Simulation summary

Crystal; Space group; Theory; Mean atomic volume [Å³/atom]
MnGeBr₄; #12; r2SCAN+U+rVV10; 28.1
Ba₄MgCd; #123; r2SCAN; 48.9